DFT results

r2SCAN gives an O atom (bonded to 1 In, 1 Ga and 1 Zn; 3.22 Å from the defect) at an O vacancy holding one H (charge -1; as H on metal; the missing O was bonded to 1 In, 1 Ga and 1 Zn; nearest metals Zn at 1.8 Å, In at 2.4 Å, Ga at 2.8 Å, In at 2.9 Å and Zn at 3.0 Å) in amorphous InGaZnO4 of low density (5.53 g/cm³) (remark: such values missed their lab check; a learned potential made the glass; metals trap two of the electrons, and in HSE06 such forms are almost never as stable as charge +1; includes a lasting rearrangement of the glass) a C_Q(¹⁷O) of 6.03 MHz and a η (EFG) of 0.48.